Simulation summary

formula; symmetry; method; remark; formation energy referenced to the Pmc21 phases of Zr2CSi and Hf2CSi [meV/atom]
HfZrCSi; Pmc21; DFT-PBE; doubtful: it includes the strain energy of another functional's geometry; -10.94